DFT (r2SCAN) gives V4FeIr5 (P4/mmm) a states at Fermi level with spin-orbit coupling of 0.80 per eV per atom and a cohesive energy with spin-orbit coupling of 5.99 eV/atom.